Simulation summary

r2SCAN on r2SCAN+rVV10 geometries run on bare (110)-oriented molybdenum surface, surface Mo atom (bonded to 10 Mo, and to N, C and Co of the adsorbate; 0.2 Å above the adsorbate-free surface's top heavy atom; one of 2 alike) beside intact adsorbed Co(CO)3(NO), coverage 0.89 per nm² finished: ground-state Bader charge of Mo = 0.51 e, Q_Bader of Mo (final state, incl. core-hole charge) = 0.06 e